{"formula": "carborundum", "sg": "P6_3mc", "case": "Sc on Si's site at the Si core of the basal 90° Shockley partial, 4H polytype, Burgers vector 1/3⟨1-100⟩, line along ⟨11-20⟩, glide plane (0001), core structure: glide set, with the single-period reconstruction, one defect per 12.3 Å of line", "xc": "r2SCAN", "remark": "this method missed its lab check in Si; the clean core has a lower form, which was corrected for", "dislocation binding energy for a Fermi level 0.51 eV above the valence band maximum, positive if attractive [eV]": 2.64, "dislocation binding energy for a Fermi level 2.07 eV above the valence band maximum, positive if attractive [eV]": 1.26}
{"formula": "elemental silicon", "sg": "Fd-3m", "case": "interstitial Ar at the 90° Shockley partial, Burgers vector 1/6⟨112⟩, line along ⟨110⟩, glide plane (111), core structure: glide set, with the single-period reconstruction, one defect per 15.4 Å of line", "xc": "dielectric-dependent r2SCAN hybrid on r2SCAN geometries", "remark": "the same calculation in r2SCAN missed its lab check; the clean core has a lower form, which was corrected for", "binding energy to the dislocation in charge state 0 (positive = attractive) [eV]": 3.07}
{"formula": "gallium monophosphide", "sg": "F-43m", "case": "Ni on Ga's site at the Ga core of the 90° Shockley partial, Burgers vector 1/6⟨112⟩, line along ⟨110⟩, glide plane (111), core structure: glide set, with the double-period reconstruction, one defect per 15.4 Å of line", "xc": "HSE06 on r2SCAN geometries", "remark": "the same calculation in r2SCAN missed its lab check in Si", "defect–dislocation interaction energy at E_F = E_g/2 above the VBM, attraction counted as positive, charge 0 at the core and -1 in bulk [eV]": 0.57, "binding energy to the dislocation in charge state 0 (positive = attractive) [eV]": 1.31, "binding energy to the dislocation in charge state -1 (positive = attractive) [eV]": -0.30}
{"formula": "Ge", "sg": "Fd-3m", "case": "interstitial O at the perfect screw dislocation, Burgers vector 1/2⟨110⟩, line along ⟨110⟩, core structure: glide set, reconstructed with a double period, one defect per 16.1 Å of line", "xc": "HSE06 on r2SCAN geometries", "remark": "the same calculation in r2SCAN missed its lab check in Si; an electronic state is unsure", "dislocation binding energy for a Fermi level 0.17 eV above the valence band maximum, positive if attractive [eV]": 1.31, "dislocation binding energy for a Fermi level 0.42 eV above the valence band maximum, positive if attractive [eV]": 1.31}